Simulation summary

## TaZrC in P3m1
PBEsol results
calculated VBM–CBM gap: 0.0 eV